| Formula | System | Theory | Remark | Result |
|---|---|---|---|---|
| adsorbate-free β-Si3N4(0001) | N atom (in C6H18N3Si; bonded to 2 C and Si, and to Si of the surface; N-C 1.49 Å, N-Si 2.09 Å, N-surface Si 1.80 Å) of reacted SiH(NMe2)3 (split into C6H18N3Si (on N and Si) and H (on N)), at a coverage of 0.67/nm² | HSE06 ΔSCF on r2SCAN+rVV10 geometries | its lab check passed, but had no case like this; the surface is metastable, as it has a lower form; other products may be lower | N 1s core ionization energy (relative to the vacuum level of the surface with no adsorbate, calibrated using one experimental peak) 405.01 eV; N 1s core-level shift with respect to the substrate line 2.35 eV |
| clean (111) surface of nickel | N atom (in NH2; bonded to 2 H, and to 2 Ni of the surface) of the adsorbed product of the step NH3 → NH2* + H* (NH3 dissociates at a bond to H), at a coverage of 1.20/nm² | PBEsol ΔSCF on r2SCAN+rVV10 geometries | the product may have lower forms | BE(N 1s) relative to the Fermi edge with single-line experimental calibration 397.87 eV |
| clean TiN(100) slab | surface N atom (bonded to 5 Ti, and to Mg of the adsorbate; 0.1 Å above the adsorbate-free surface's top heavy atom) beside intact adsorbed MgCp2, at a coverage of 0.86/nm² | RPBE ΔSCF on r2SCAN+rVV10 geometries | its lab check passed, but had no case like this; partly dissociated, with a bond stretched by over 18% | BE(N 1s) relative to the Fermi edge with single-line experimental calibration 397.12 eV; N 1s core-level shift with respect to the substrate line -0.10 eV |
| clean (110) surface of molybdenum | N atom (bonded to C and W, and to Mo of the surface; one of 2 alike) of intact adsorbed W(NtBu)2(NMe2)2, at a coverage of 0.65/nm² | r2SCAN ΔSCF on r2SCAN+rVV10 geometries | its lab check passed, but had no case like this; partly dissociated, with a bond stretched by over 18%; at best metastable, as a reacted form is lower | BE(N 1s) relative to the Fermi edge with single-line experimental calibration 396.90 eV |
| clean (100) surface of germanium with p(2×2) ordering of buckled dimers | N atom (bonded to H and 2 Si, and to Ge of the surface) of intact adsorbed SiMe3(NHSiMe3), at a coverage of 0.78/nm² | HSE06 ΔSCF on r2SCAN+rVV10 geometries | its lab check passed, but had no case like this | N 1s core ionization energy (relative to the vacuum level of the surface with no adsorbate, calibrated using one experimental peak) 403.79 eV |
| amorphous Al2O3 with 7.2 OH per nm² | N atom (bonded to 2 C and Ta; one of 3 alike) of intact adsorbed Ta(NtBu)(NEt2)3, coverage 0.45 per nm² | HSE06 ΔSCF on r2SCAN+rVV10 geometries | its lab check passed, but had no case like this; one small patch, and a learned potential made the glass; the surface is metastable, as it has a lower form; at best metastable, as a reacted form is lower | N 1s core ionization energy (relative to the vacuum level of the surface with no adsorbate, calibrated using one experimental peak) 402.21 eV |
| a-InGaZnO4 with OH coverage of 6.9 nm⁻² | N atom (in C12H33HfN4; bonded to 2 C and Hf; one of 2 alike) of reacted Hf(NEtMe)4 (turned into C12H33HfN4 (with H from the slab, on Ga and O)), at a coverage of 0.43/nm² | PBEsol ΔSCF on r2SCAN+rVV10 geometries | its lab check passed, but had no case like this; one small patch, and a learned potential made the glass; the surface is metastable, as it has a lower form; other products may be lower | N 1s core ionization energy (relative to the vacuum level of the surface with no adsorbate, calibrated using one experimental peak) 402.21 eV |
| clean c-TaN(100) with a distorted structure | N atom (bonded to C and W) of intact adsorbed W(NtBu)2(NMe2)2, at a coverage of 0.65/nm² | PBEsol ΔSCF on r2SCAN+rVV10 geometries | its lab check passed, but had no case like this; the thin slab distorts; the surface is metastable, as it has a lower form; the slab is probably too thin, so it may be 0.4 eV off; at best metastable, as a reacted form is lower; a bond of the surface opens | BE(N 1s) relative to the Fermi edge with single-line experimental calibration 397.07 eV; N 1s core-level shift with respect to the substrate line -1.57 eV |
| a-HfO2 with OH coverage of 6.7 nm⁻² | N atom (in C6H16HfN2; bonded to 2 C and Hf; one of 2 alike) of the adsorbed product of the step O-H* + O-Hf(NEtMe)3* → (O)2Hf(NEtMe)2* + HNEtMe (earlier: Hf(NEtMe)4 binds at O-H and loses NEtMe as HNEtMe), at a coverage of 0.84/nm² | PBEsol ΔSCF on r2SCAN+rVV10 geometries | its lab check passed, but had no case like this; one small patch, and a learned potential made the glass; the product may have lower forms | N 1s core ionization energy (relative to the vacuum level of the surface with no adsorbate, calibrated using one experimental peak) 401.96 eV |
| hydroxylated wurtzite ZnO(0001) surface with 5.6 OH per nm² in bridge sites | N atom (in C5H15N2Sn; bonded to 2 C and Sn) of the adsorbed product of the step O-H* + SnMe(NMe2)3 → O-SnMe(NMe2)2* + HNMe2, at a coverage of 0.92/nm² | HSE06 ΔSCF on r2SCAN+rVV10 geometries | its lab check passed, but had no case like this; the slab has an unscreened polarization field; the slab's own field lowers the top's lines by roughly 0.2 eV against the substrate's; the product may have lower forms | N 1s core ionization energy (relative to the vacuum level of the surface with no adsorbate, calibrated using one experimental peak) 400.97 eV |
| hydroxylated monoclinic ZrO2 (-111) facet with 4.5 μ-OH groups per nm² | N atom (bonded to 2 C and Zr, and to Zr of the surface; one of 2 alike) of intact adsorbed Zr(NEtMe)4, at a coverage of 0.75/nm² | PBEsol ΔSCF on r2SCAN+rVV10 geometries | its lab check passed, but had no case like this; a bond of the surface opens | N 1s core ionization energy (relative to the vacuum level of the surface with no adsorbate, calibrated using one experimental peak) 402.39 eV |
| 4H-SiC with SiO2 films on its polar faces | added N atom (bonded to 3 Si at 1.78 to 1.97 Å; 0.3 Å into the amorphous SiO2 from the interface at the Si face (0001) of 4H-SiC) at a C dangling bond (backed by three Si, a C adatom over a second-layer C) with N in place of the C (charge -1; spin moment 1 μB; 0.3 Å into the amorphous SiO2 from the interface at the Si face (0001) of 4H-SiC) in a stack | r2SCAN ΔSCF on HSE06 geometries | atoms' shifts narrowly missed their lab check; one small model of the interface; the mean of any spin-split line; its carriers may lie in a trap of the stack's own; atoms move off their sites | binding-energy separation between the N 1s core level and the 4H-SiC VBM (calibrated with one measured line) 394.21 eV |
| Ru(0001), with a full layer of H in fcc hollows | N atom (in C12H31MoN4, which has no bond to the surface; bonded to H, 2 C and Mo) of reacted Mo(NtBu)2(NMe2)2 (turned into C12H31MoN4 (with H from the slab, with no bond to the surface)), coverage 0.63 per nm² | RPBE ΔSCF on r2SCAN+rVV10 geometries | its lab check passed, but had no case like this; other products may be lower; a charge-transfer final state, so the main line may lie higher | BE(N 1s) relative to the Fermi edge with single-line experimental calibration 400.75 eV |
| α-cristobalite SiO2(101) with 4.9 Q³ silanols/nm² | N atom (in C8H24N4O3Ta; bonded to 2 C and Ta; accepting an H bond from O; N-C 1.46 Å, N-Ta 1.99 Å) of the adsorbed product of the step O-Ta(NMe2)4* + O3 → O-Ta(NMe2)3(NMeCH2-OOOH)* (earlier: Ta(NMe2)5 binds at O-H and loses NMe2 as HNMe2), at a coverage of 0.61/nm² | r2SCAN ΔSCF on r2SCAN+rVV10 geometries | its lab check passed, but had no case like this; the product may have lower forms | N 1s core ionization energy (relative to the vacuum level of the surface with no adsorbate, calibrated using one experimental peak) 404.10 eV |
| hydroxylated anatase TiO2(001), with 4.7 terminal OH per nm² | N atom (in C8H26N4Zr; bonded to H, 2 C and Zr; donating an H bond to O; one of 2 alike) of reacted Zr(NMe2)4 (turned into C8H26N4Zr (with H2 from the slab, on O)), coverage 0.78 per nm² | PBEsol ΔSCF on r2SCAN+rVV10 geometries | its lab check passed, but had no case like this; the real surface's full reconstruction is left out; other products may be lower | N 1s core ionization energy (relative to the vacuum level of the surface with no adsorbate, calibrated using one experimental peak) 405.01 eV |
| clean NiSi(010) surface (indexed in Pnma with b as the shortest axis) | N atom (bonded to 2 C and Zr, and to Si of the surface; one of 2 alike) of intact adsorbed Zr(NEtMe)4, at a coverage of 0.44/nm² | r2SCAN ΔSCF on r2SCAN+rVV10 geometries | its lab check passed, but had no case like this; the thin slab distorts; the surface is metastable, as it has a lower form; partly dissociated, with a bond stretched by over 18% | BE(N 1s) relative to the Fermi edge with single-line experimental calibration 398.89 eV |
| hydroxylated (111)-oriented slab of bixbyite In2O3 with 3.4 bridged OH groups per nm² | N atom (in C12H33HfN4; bonded to H, 2 C and Hf; donating an H bond to O) of reacted Hf(NEtMe)4 (turned into C12H33HfN4 (with H from the slab, on O)), at a coverage of 0.56/nm² | r2SCAN ΔSCF on r2SCAN+rVV10 geometries | its lab check passed, but had no case like this; other products may be lower | N 1s core ionization energy (relative to the vacuum level of the surface with no adsorbate, calibrated using one experimental peak) 404.06 eV |
| OH/H-terminated Si(100)-(2×1) (one of each per dimer, all OH on the same side of the dimer row) | N atom (in a molecule with no bond to the surface; bonded to C and N; accepting an H bond from O) of intact adsorbed 1,2,4-triazole, at a coverage of 0.85/nm² | HSE06 ΔSCF on r2SCAN+rVV10 geometries | the surface is metastable, as it has a lower form | N 1s core ionization energy (relative to the vacuum level of the surface with no adsorbate, calibrated using one experimental peak) 404.70 eV |
| bare TiSi2 (001) substrate (C54 phase) | N atom (bonded to 2 C and Zr, and to Ti of the surface; one of 3 alike) of intact adsorbed ZrCp(NMe2)3, at a coverage of 0.64/nm² | PBEsol ΔSCF on r2SCAN+rVV10 geometries | its lab check passed, but had no case like this; the thin slab distorts; the surface is metastable, as it has a lower form; at best metastable, as a reacted form is lower | BE(N 1s) relative to the Fermi edge with single-line experimental calibration 398.93 eV |
| a-Ta2O5 with OH coverage of 4.7 nm⁻² | N atom (in C6H17HfN2O; bonded to 2 C and Hf; one of 2 alike) of the adsorbed product of the step O-Hf(NEtMe)3* + H2O → O-Hf(NEtMe)2(OH)* + HNEtMe (earlier: Hf(NEtMe)4 binds at O-H and loses NEtMe as HNEtMe), at a coverage of 0.79/nm² | PBEsol ΔSCF on r2SCAN+rVV10 geometries | its lab check passed, but had no case like this; one small patch, and a learned potential made the glass; the surface is metastable, as it has a lower form; the product may have lower forms | N 1s core ionization energy (relative to the vacuum level of the surface with no adsorbate, calibrated using one experimental peak) 402.24 eV |
| AlN(0001), with OH on three in four of the top Al atoms and H2O on the rest | N atom (in C8H26HfN4; bonded to H, 2 C and Hf; donating an H bond to O; one of 2 alike) of reacted Hf(NMe2)4 (turned into C8H26HfN4 (with H2 from the slab, on O)), coverage 1.00 per nm² | r2SCAN ΔSCF on r2SCAN+rVV10 geometries | its lab check passed, but had no case like this; the slab has an unscreened polarization field; the surface is metastable, as it has a lower form; the slab's own field lowers the top's lines by roughly 0.55 eV against the substrate's; other products may be lower | N 1s core ionization energy (relative to the vacuum level of the surface with no adsorbate, calibrated using one experimental peak) 405.17 eV; N 1s core-level shift with respect to the substrate line 3.39 eV; initial-state N 1s chemical shift referenced to the substrate signal 2.54 eV |
| HfO2 (amorphous) between the (111) faces of two platinum electrodes | added N atom (bonded to 3 Pt at 1.96 to 1.98 Å and 1 Hf at 2.22 Å; 0.9 Å outside the electrode's outer plane) at interstitial N (0.9 Å outside the electrode's outer plane) in a stack | r2SCAN ΔSCF | atoms' shifts narrowly missed their lab check; one small model of the interface; the stack has a lower, rebuilt form; the oxide's binding energies are probably too high | N 1s XPS peak position in binding energy (E_F = 0, calibrated to one measured peak) 397.30 eV |
| amorphous SiO2 capacitor with Mo(110) electrodes and 1.8 excess O atoms per nm² | added N atom (bonded to 1 Si at 1.74 Å and 3 Mo at 2.14 Å; 1.5 Å outside the electrode's outer plane) at N on O's site (1.5 Å outside the electrode's outer plane) in a stack | PBEsol ΔSCF on r2SCAN geometries | atoms' shifts narrowly missed their lab check; one small model of the interface; the stack has a lower, rebuilt form; the oxide's binding energies are probably too high | N 1s XPS peak position in binding energy (E_F = 0, calibrated to one measured peak) 397.33 eV |
| clean Cu2O(111) slab | N atom (bonded to 2 C and Si, and to Cu of the surface) of intact adsorbed SiMe3(NMe2), at a coverage of 0.81/nm² | PBEsol ΔSCF on r2SCAN+rVV10 geometries | its lab check passed, but had no case like this; another termination may be more stable; the surface is metastable, as it has a lower form | N 1s core ionization energy (relative to the vacuum level of the surface with no adsorbate, calibrated using one experimental peak) 405.00 eV |